Calculated properties

Crystal & Symmetry & Functional & Result \\
\hline
Zr2Te3 & C2/m & r²SCAN+rVV10 & mean net atomic charge of Zr from Bader analysis 1.55 e; mean net atomic charge of Te from Bader analysis -1.04 e \\
Ti2TaPt3 & Imma & r²SCAN & magnetic moment at the Ta site -0.06 μ_B \\
ZnSrRbF6 & Imma, #74 & r²SCAN & E_above_hull 25 meV per atom; E_coh 4.00 eV per atom; calculated density 3.97 g/cc \\
C6H8O6 & P2_1, #4 & HSE & calculated band gap Eg 6.19 eV \\